Calculated properties

compound, case, functional, remark, result
SiHI* → SiI* + H* on Ni/Si-terminated NiSi(111), -, RPBE//rev-vdW-DF2, not checked against measurements, ΔE_rxn (species adsorbed separately) -0.85 eV
a-Al2O3 (7.2 OH/nm²), "reaction O-H* + MoO2Br2 → O-MoO2Br* + HBr, A = 1.11 nm² per cell", rev-vdW-DF2//r²SCAN+rVV10, not checked against measurements; one patch of a glass that a learned potential made; other bonds change too; the slab has a lower form, energy change of reaction from isolated reactants to adsorbed products -1.25 eV; reaction energy from the separated reactants to the separated products -0.80 eV; desorption energy of the gaseous by-product 0.45 eV
"H-covered GaN(0001), strained by +1.5% in its plane", "reaction H* + H* → H2(g) (recombinative desorption) at two neighbouring top atoms (Ga-H and Ga-H), H on three top atoms in four, 1.08 nm² cell", r²SCAN+rVV10, not checked against measurements, ΔE to the non-interacting products (reaction energy) 2.38 eV; surface reaction energy excluding product desorption 2.16 eV; desorption energy of the gaseous product 0.21 eV
(2×1)-reconstructed Si(100) surface with each dimer atom capped by a single H, "etch step (*Si)SiBr3 → *SiBr + SiBr2(g) (SiBr2 leaving; once the site has reacted with 2 HBr), simulation cell of 1.18 nm²", HSE06-D3(BJ)//r²SCAN+rVV10 with a ωB97M-V cluster correction, r2SCAN+rVV10 missed its lab check on desorption; may include the relief of strain in an etched pit, reaction energy E_rxn with the separated products as the final state 1.68 eV; desorption energy of the gas-phase product 0.55 eV
"Si0.75Ge0.25(001)-(2×1):H, with the reaction site excluded from the H coverage", "reaction Cl* + H* → HCl(g) (recombinative desorption) at neighbouring atoms of two dimers in one row (Si-Cl and Si-H), A = 2.41 nm² per surface cell", HSE06-D3(BJ)//r²SCAN+rVV10 with a ωB97M-V cluster correction, not checked against measurements; one random arrangement of the alloy, surface reaction energy excluding product desorption 3.21 eV
elementary step CH2C(O)O* + O* → CHC(O)O* + OH* on Ru(10-15), -, rev-vdW-DF2, not checked against measurements, ΔE_rxn (species adsorbed separately) 0.36 eV
surface reaction SiHOCH(CH2N(CH3)2)(CH3)(ads) → dmap(ads) + SiH(ads) on Ni(111), dmap: 1-dimethylamino-2-propoxide, rev-vdW-DF2, not checked against measurements, ΔE_rxn (species adsorbed separately) 0.23 eV
SiBr3I* → SiBr2I* + Br* on the Si-terminated tetragonal MoSi2(112) surface, -, rev-vdW-DF2, not checked against measurements; an adsorbate has partly split, ΔE_rxn (species adsorbed separately) -1.19 eV